Computed values

Within PBEsol+SOC, PtNdMgGe$_{2}$ in I$\bar{4}$m2 is found to have a computed band-gap energy of 0.00 eV.
Within HSE06, TaMgN$_{2}$ in R$\bar{3}$m is found to have a lowest optical phonon frequency at Γ (imaginary shown as negative) of 214.8 cm-1.